First-principles data

La2Fe17 (space group R-3m) was studied in MACE-MPA-0 (machine-learned potential), where its lowest optical phonon frequency at Γ (imaginary shown as negative) equals 72.48 cm^-1.
C3Se8 (space group P-1, #2) was studied in rev-vdW-DF2, where its calculated VBM–CBM gap equals 0.9 eV.
Within r²SCAN, CGe13Si2 (space group P3m1, #156) (-1% biaxial strain in the (0001) plane) is found to have an average DOS within approximately ±0.4 eV of the Fermi level of 0.056 states/eV per atom, an E(ε) − E(0) of 2.852 meV/atom and a half-trace of the in-plane stress tensor (compression negative) of -2.063 GPa.
α-CF4 (+1.5% biaxial strain in the (001) plane) was studied in evGW0@r2SCAN, where its calculated Eg (direct) equals 15.22 eV.
Cu6InLa2 (space group P-3m1, #164) was studied in LDA, where its average DOS within approximately ±0.2 eV of the Fermi level equals 0.570 states/eV per atom.
Within GGA-PBEsol, C2Sc2Ta (space group C2/c, #15) is found to have a Debye temperature ΘD from the average sound velocity of 548.4 K.
Within GGA-PBEsol, GdSH (space group P4/nmm) is found to have a cell length a of 3.770 Å, a cell length c of 6.419 Å, a ρ_calc of 6.928 g cm⁻³, a mean distance to the closest neighbouring atom of 2.485 Å, a minimum distance from S to its nearest neighbors of 2.784 Å and a maximum distance from S to its first-shell neighbors of 2.883 Å.
BaSnHf2O6 (space group Fm-3m) was studied in HSE (remark: doubtful), where its harmonic mean of the directional hole effective masses equals 0.846 mₑ.
FePt3Zn2 (space group P4/mmm) was studied in HSE, where its formation energy per atom equals -0.6 eV per atom.
Within GGA-PBEsol, BaGe2Pt (space group R-3m, #166) is found to have a formation energy per atom of -0.7 eV per atom.
C6H6AlIO2 (space group P-1, #2) was studied in AK13 (remark: doubtful), where its harmonic mean of the directional hole effective masses equals 5.777 mₑ.
Within LDA, CoHfPd2 (space group P4/mmm, #123) is found to have an average volume per atom of 14 Å^3/atom.
Mo2NbSe4Te2 (space group P-6m2, #187) was studied in r2SCAN+D3(BJ), where its formation energy per atom equals -0.6 eV per atom.
Ba4Bi2N2PbSr (space group Cmmm, #65) was studied in r²SCAN, where its G_Hill equals 25.93 GPa, its modulus of elasticity (Hill average) equals 64.70 GPa, its Hill-averaged Poisson ratio equals 0.247, its polycrystalline P-wave velocity equals 3.395 km/s and its polycrystalline shear wave velocity equals 1.967 km/s.
Within r²SCAN, InNbP2O8 (space group C2/m) (remark: doubtful) is found to have a me* of 1.32 mₑ.
Within mBJ, Mg2O7Ta2 (space group C2/m, #12) (-1.5% uniaxial strain along [100]) is found to have an absorption edge at α = 10 μm⁻¹ of 5.839 eV, an optical reflectivity at a wavelength of 589 nm of 7.830 %, a n at 589 nm of 1.777, an absorption index k at 589 nm of 0.000, a n at 193 nm of 2.192 and an absorption index k at 193 nm of 0.546.
Within Stillinger-Weber (force field), SSeTe2Zn4 (space group Cm, #8) is found to have an average volume per atom of 25 Å^3/atom.
Fe6NiPt (space group Fm-3m, #225) (+2.25% biaxial strain in the (110) plane) was studied in GGA-PBEsol (remark: doubtful), where its average DOS within approximately ±0.2 eV of the Fermi level equals 1.072 states/eV per atom and its spin polarisation in the vicinity of the Fermi level equals -58.05 %.
When unstrained HgSe (F-43m) is measured, the electron mass is 0.03 m_e (density-of-states). Within HSE, HgSe (space group P3_221, #154) (+1.6% uniaxial strain along [1-100]) (remark: doubtful: two programs disagree under PBEsol) is found to have a me* of 0.52 mₑ.
Ta2V3N5 (space group P-6m2) was studied in SevenNet-l3i5 (machine-learned potential), where its G_Hill equals 54.39 GPa, its modulus of elasticity (Hill average) equals 154.0 GPa, its c11 equals 442.5 GPa, its c12 equals 295.1 GPa, its c13 equals 139.9 GPa and its c33 equals 713.2 GPa.
Within AM05, AuAg6 (space group R-3m) is found to have an average DOS within approximately ±0.2 eV of the Fermi level of 0.283 states/eV per atom.
Within SevenNet-l3i5 (machine-learned potential), Ba3H14SrZn3 (space group P31m, #157) is found to have a formation energy per atom of -0.2 eV per atom.
Within GGA-PBEsol, Au6CrIn (space group P4/mmm, #123) (spins alternating (001) planes) is found to have a total magnetic moment per atom of 0.0 Bohr magnetons per atom.
Y2Cu2In (space group P4/mbm) was studied in HSE, where its calculated VBM–CBM gap equals 0.0 eV.